Nb3Ag2 (space group I4/mmm) / PBEsol / E_f: 0.1 eV/atom
PtCo2Fe3 (space group #164), (10-10) face, 14.0 Å film / r2SCAN / surface energy σ: 2.2 J m-2
AlZn4Au3Sr2 (space group #21) / r2SCAN+SOC / DOS near EF (about ±0.4 eV): 0.417 states/eV per atom
BaPd4B (space group Pnma), neutral Ba vacancy, 24-atom cell / AM05 / DOS near EF (about ±0.4 eV): 0.314 states/eV per atom
Ir2Ta (space group #141) / PBEsol / mean atomic volume: 15 Å^3/atom
ScAl2Si (space group I-4m2), (100) surface, 3.9 Å film / HISS / work function φ: 3.9 eV
Al6CuNi3Pt2 (space group #38) / BEEF-vdW / DOS near EF (about ±0.4 eV): 0.320 states/eV per atom
Hf4FeSi (space group P4/mcc), (101) surface, 8.2 Å film / GAM / work function φ: 3.7 eV
InPd5Se (space group #123), Te substituting for Se, 1 in 4 / r2SCAN+SOC (remark: doubtful: it includes the strain energy of another functional's geometry) / substitution energy E_sub: -0.1 eV
Cu4BaAs2 (space group #166), neutral missing As atom, 28-atom cell / r2SCAN / DOS near EF (about ±0.4 eV): 0.291 states/eV per atom
In2MnS2Se2 (space group #8), Cu substituting for Mn, 1 in 4 / PBEsol / substitution energy E_sub: 0.8 eV
Fe11Co (space group P-6m2) / PBEsol / E_f: 0.0 eV/atom
NpS (space group #225), (001) face, 13.5 Å film / r2SCAN / surface energy σ: 0.4 J m-2
Zn3Mg2S3Te2 (space group #160), (11-20) face, 4.1 Å film / MS1 (remark: doubtful: it includes the strain energy of another functional's geometry) / surface energy σ: 0.3 J m-2
Hf4PdPtNi2Si4 (space group Pm) / r2SCAN-L / calculated electronic band gap: 0.6 eV
AlB3N4 (space group #215), neutral missing B atom, 32-atom cell, from the pure elements / PBEsol (remark: doubtful) / defect formation energy: 7.0 eV
Mo4AlTa3Nb8 (space group #221) / PET-OMat-S (machine-learned potential) / VRH shear modulus G: 35.82 GPa / E_VRH: 101.0 GPa / highest zone-center phonon frequency of the computed cell: 295.2 cm^-1 / mixing energy relative to Nb2AlMo and Nb2TaMo in the Fm-3m structure: -22.65 meV per atom / Poisson's ratio (Voigt–Reuss–Hill average): 0.410 / longitudinal wave speed cL in a polycrystal: 4.824 km s⁻¹
Mn2Cu2Ca3As4 (space group #164), Ge substituting for As (3-fold site), 1 in 12 / r2SCAN / substitution energy E_sub: 1.3 eV
Zr2N2O (space group #71), under +3% of biaxial strain in the (100) plane (on the ordered crystal's own axes) / GW (G₀W₀@r2SCAN) / calculated width of the largest electronic gap close to EF: 2.891 eV / calculated electronic gap between occupied and empty levels: 2.891 eV
Ca2Zn7Al (space group P-4m2), Ta substituting for Ca, 1 in 8 / rev-vdW-DF2 / DOS near EF (about ±0.4 eV): 0.423 states/eV per atom
BiInMg (space group #216), neutral In-on-Mg antisite defect, 24-atom cell, from the pure elements / r2SCAN (remark: doubtful) / defect formation energy: 0.7 eV
Ti3Ca2O8 (space group #12), (110) face, 10.4 Å film / PBEsol / electron affinity (EA): 3.1 eV
AgAuZr2 (space group #99), (110) face, 9.8 Å film / HSE06 / calculated electronic band gap: 0.0 eV
Sn2SiGe2 (space group #12) / WC / calculated electronic band gap: 0.0 eV